Simulation summary

| Crystal | Symmetry | Case | measured | Functional | Result |
|---|---|---|---|---|---|
| Si2ON2 | Cmc21 | no spin | - | DFT (r2SCAN) | calculated direct band gap 5.66 eV |
| rhombohedral LiCrC2O6 | R-3 | - | - | r²SCANh | calculated direct band gap 4.45 eV; crystallographic density Dx 3.32 g/cc; energy above the lowest-energy combination of other phases -60 meV/atom |
| tetrarooseveltite (BiAsO4) | - | - | density = 7.64 g/cm³ (tetrarooseveltite, scheelite type, from X-ray cell) | hybrid DFT (HSE06) | calculated direct band gap 4.58 eV; calculated SOC-corrected band gap 3.86 eV; crystallographic density Dx 7.62 g/cc; energy above the lowest-energy combination of other phases 17 meV/atom |
| rhombohedral Sc2Se2S | R-3m | - | - | rev-vdW-DF2 | calculated direct band gap 1.67 eV |